Simulation summary

| Crystal | Space group | System | Theory | Result |
|---|---|---|---|---|
| ordered Hg₀.₈Zn₀.₂Se | R3m, rhombohedral | uniaxial ε_[0001] = +2%, ε⊥ = 0 | MACE-MPA-0 (machine-learned potential) | strain energy per atom 2.831 meV per atom; uniaxial stress σ (positive in tension) 1.528 GPa |
| CaIn₂Si₂ | P4mm, tetragonal | under biaxial strain of +1% in the (001) plane | AM05 | strain energy per atom 1.667 meV per atom; direction-averaged in-plane stress σip (positive for tension) 0.933 GPa |
| Ge₂Sb₂S₅ | Cm, monoclinic | under biaxial strain of -2% in the (001) plane | PBEsol | strain energy per atom 8.136 meV per atom; direction-averaged in-plane stress σip (positive for tension) -2.829 GPa |
| ordered Ge₀.₈₇₅Si₀.₁₂₅ | Pmm2, orthorhombic | under biaxial strain of +1.5% in the (100) plane | GFN1-xTB (tight binding) | strain energy per atom 4.183 meV per atom; direction-averaged in-plane stress σip (positive for tension) 1.820 GPa |
| NbMo₂ReS₈ | Imm2, orthorhombic | under biaxial strain of -0.75% in the (010) plane | PBE+D3(BJ) | strain energy per atom 1.913 meV per atom; direction-averaged in-plane stress σip (positive for tension) -2.148 GPa |
| sillimanite (Al2SiO5) | Pnma | +1% uniaxial strain along [001] | rigid-ion Morse (force field) | strain energy per atom 0.782 meV per atom; uniaxial stress σ (positive in tension) 2.515 GPa |
| CuCl | I41/amd | +2.4% uniaxial strain along [100], other dimensions held | PBEsol | strain energy per atom 0.406 meV per atom; uniaxial stress σ (positive in tension) 0.595 GPa |
| ordered Mg₀.₂₅Zn₀.₇₅O | Pmm2, orthorhombic | uniaxial ε_[100] = +1.6%, ε⊥ = 0 | r2SCAN | strain energy per atom 1.867 meV per atom; uniaxial stress σ (positive in tension) 3.519 GPa |
| Mo₄AlS₈ | F4̄3m, cubic | under biaxial strain of +0.75% in the (001) plane | MACE-MPA-0 (machine-learned potential) | strain energy per atom 0.924 meV per atom; direction-averaged in-plane stress σip (positive for tension) 1.079 GPa |
| BaPbZr₂O₆ | Cm, monoclinic | under biaxial strain of -0.75% in the (100) plane | PBEsol | strain energy per atom 1.450 meV per atom; direction-averaged in-plane stress σip (positive for tension) -1.989 GPa |
| Rb3CuO2 | R-3c | +1.5% shear strain between [0001] and [11-20] | PET-OMAD-S (machine-learned potential) | strain energy per atom 0.170 meV per atom; shearing stress 0.157 GPa |
| WTeSe | - | two-dimensional structure, in-plane strain: +0.75%, biaxial | PET-OMat-S (machine-learned potential) | strain energy per atom 1.415 meV per atom; mean normal membrane stress (tension positive) 0.881 N/m |
| cristobalite-type BPO₄ | I4̄, tetragonal | under biaxial strain of -3% in the (001) plane, other dimensions fixed | PBE | strain energy per atom 8.467 meV per atom; direction-averaged in-plane stress σip (positive for tension) -3.645 GPa |
| YLuO3 | P3m1 | +0.8% uniaxial strain along [0001] | AM05 | strain energy per atom 0.316 meV per atom; uniaxial stress σ (positive in tension) 1.090 GPa |
| Ti5SiN8 | F-43m | -1% biaxial strain in the (001) plane | GFN1-xTB (tight binding) | strain energy per atom 1.621 meV per atom; direction-averaged in-plane stress σip (positive for tension) -2.879 GPa |
| NaTaN₂ | R3̄m, rhombohedral | under biaxial strain of +4.5% in the (0001) plane | r2SCAN | strain energy per atom 70.75 meV per atom; direction-averaged in-plane stress σip (positive for tension) 19.66 GPa |